Computed values

compound  system  method  remark  sum of net atomic Bader charges over the adsorbate [e]  change in work function due to adsorption [eV]  harmonic ν_max of the adsorbate [cm-1]
O3 adsorbed on Ir(111) precovered with 1.2 (EtCp) per nm²  1.61 nm² cell  rev-vdW-DF2  an adsorbed state may be short-lived; it may split as it lands  -0.91  0.21  741